Computed values

1. orthorhombic perovskite SrZrO$_3$ (#62), evaluated at temperature T = 300 K: r2SCAN median mean free path of heat-carrying phonons 21 nm, median group velocity of heat-carrying phonons 3.2 km/s, κ-weighted median phonon relaxation time 6.1 ps